Simulation summary

Within DFT-LDA, ZnSbAs2 (#8) (remark: doubtful) is found to have a mean Fermi speed of 7.327 10⁵ m/s.